Simulation summary

[DFT-HSE06] Ag6ZnSn2 [No. 71]: DOS near EF (about ±0.4 eV) = 0.288 states/eV per atom
[DFT-r2SCAN] Ti3Rh4In [No. 12]: DOS near EF (about ±0.4 eV) = 0.720 states/eV per atom
[vdW-DF2] La6In2C [Fm-3m]: DOS near EF (about ±0.4 eV) = 1.091 states/eV per atom
[HSEsol] TiMo3S7Se [No. 6], neutral vacant S site (site 7 of 7), 24-site supercell: DOS near EF (about ±0.4 eV) = 0.229 states/eV per atom
[HSE03] Ge2Si5C [No. 8], B replacing Si (site 4 of 5), 1 in every 30 substituted: DOS near EF (about ±0.4 eV) = 0.086 states/eV per atom
[HSE03] Pt4TiSi3 [No. 35] (remark: doubtful: the cells may differ in a second way, such as a distortion that only some of them made, so their differences needn't come from the stated change): DOS near EF (about ±0.4 eV) = 0.240 states/eV per atom
[N12] NiAl2O4 [I41/amd]: DOS near EF (about ±0.4 eV) = 0.430 states/eV per atom, spin polarization P close to the Fermi level = -99.86 %, highest spin moment of any atom = 1.510 μ_B
[r²SCAN+D3(BJ)] La2Pd4Ga3Si [C222]: DOS near EF (about ±0.4 eV) = 0.551 states/eV per atom
[BEEF-vdW] Co2HfSi2 [No. 139], Ge replacing Co, 1 in every 10 substituted: DOS near EF (about ±0.4 eV) = 0.580 states/eV per atom
[SG4] Pt2Ni3CuAl6 [No. 8], Ga replacing Pt (next to 8 Al, 1 Cu, 4 Ni and 1 Pt), 1 in every 6 substituted: DOS near EF (about ±0.4 eV) = 0.282 states/eV per atom
[DFT-PBEsol] Zr3Te [No. 123]: DOS near EF (about ±0.4 eV) = 0.918 states/eV per atom
[r²SCAN+SOC] ordered Hf0.5Ti1.5AlC [No. 156], Mg replacing Ti (site 3 of 3), 1 in every 12 substituted: DOS near EF (about ±0.4 eV) = 0.409 states/eV per atom
[DFT-HSE06] WMo4Rh5 [P4/mmm], Hf substituting for Mo (site 2 of 2), 25% Hf: DOS near EF (about ±0.4 eV) = 0.512 states/eV per atom
[rev-vdW-DF2] Mg6PtIn2 [No. 157], Ag replacing In, 1 in every 12 substituted: DOS near EF (about ±0.4 eV) = 0.339 states/eV per atom
[MS0] Y6Si2AsTe3 [No. 2], neutral vacant Y site (next to 3 Si and 3 Te), 36-site supercell: DOS near EF (about ±0.4 eV) = 0.227 states/eV per atom
[MS-B86bl] IrSn2 [No. 225]: DOS near EF (about ±0.4 eV) = 0.433 states/eV per atom
[DFT-PBEsol] Pt2Pd3Cu [No. 123]: DOS near EF (about ±0.4 eV) = 1.317 states/eV per atom
[DFT-r2SCAN] Sc4AgGa2Al [R-3m], neutral Al-on-Sc antisite (next to 1 Ag, 3 Al and 4 Ga), 32-atom cell: DOS near EF (about ±0.4 eV) = 0.638 states/eV per atom
[DFT-r2SCAN] MAX-phase Ti2GaC, Ge replacing C, 1 in every 8 substituted: DOS near EF (about ±0.4 eV) = 0.396 states/eV per atom
[TM] NbVSb4 [No. 8], W replacing Nb, 1 in every 6 substituted: DOS near EF (about ±0.4 eV) = 0.391 states/eV per atom
[HSE12s] ordered Mg0.25Zn0.75Pd [No. 123], neutral Pd on the Zn site (site 2 of 3), 32-site supercell: DOS near EF (about ±0.4 eV) = 0.179 states/eV per atom
[DFT-PBEsol] HfNb2Mo3N6 [No. 149]: DOS near EF (about ±0.4 eV) = 0.375 states/eV per atom
[DFT-HSE06] LaScIn [No. 129], Zn replacing In, 1 in every 8 substituted: DOS near EF (about ±0.4 eV) = 0.919 states/eV per atom
[HSE12] Bi2Pd [No. 205], neutral vacant Bi site, 24-site supercell: DOS near EF (about ±0.4 eV) = 0.401 states/eV per atom